Simulation summary

formula & case & functional & rms vibrational amplitude of oxygen along a single axis at 0 K with the HSE06 hybrid functional [Å] & rms vibrational amplitude of oxygen along a single axis at 298 K with the HSE06 hybrid functional [Å] \\
\hline
orthorhombic PrScO$_3$ & element: O & harmonic phonons in HSE06 (as a correction to r2SCAN's) & 0.0566 & 0.08 \\